First-principles data

compound  space group  case  theory  remark  result
Bi2Te2O7  C2/m  +1% uniaxial strain along [100]  r²SCAN  -  volume 16.8 Å3/atom
Lu3ScSe3O4  Amm2  -  r²SCAN  -  lowest zone-center optical phonon frequency (negative if imaginary) 44.14 cm^-1
K5PS  P4/mmm  -  GGA-PBEsol  -  electron effective mass 0.20 mₑ
Mg2CuAlSe4  I-42m  -  TASK  doubtful  hole effective mass (harmonic mean over directions) 1.722 mₑ
LaPbSbO6  P312  (11-20) biaxial strain, ε = +2%  r²SCAN  -  perpendicular strain ε_⊥ along the (11-20) normal -1.962 %
Cs2SnBrI3  Immm  -  r2SCAN+D3(BJ)-ATM  without LO-TO splitting  highest phonon wavenumber at q = 0 (without LO–TO splitting) 96 cm^-1
Pt4Ag3  I4/mmm  -  PET-OMat-S (machine-learned potential)  -  E_f 0.00 eV atom⁻¹
YLuBiO2  I4mm  -  GGA-PBEsol  -  lowest zone-center optical phonon frequency (negative if imaginary) 55.82 cm^-1
beryllium telluride (BeTe)  F-43m  -2.25% [110] uniaxial strain, lateral dimensions fixed  GFN1-xTB (tight binding)  -  E_strained − E_unstrained 6.162 meV atom⁻¹; σ (uniaxial, tension positive) -4.178 GPa
L10 TaIr  -  -  PET-OMAD-S (machine-learned potential)  -  lowest zone-center optical phonon frequency (negative if imaginary) 132.1 cm^-1
MgZrNi2  Fm-3m  -  PBEsol+DMFT  -  max. long-lived d moment (PM state) 0.094 Bohr magnetons; largest instantaneous d-electron local moment 0.994 Bohr magnetons; mass enhancement m*/m 1.244
CdGe3I8  R-3m  -  DFT-LDA  -  bulk modulus B_0 19 GPa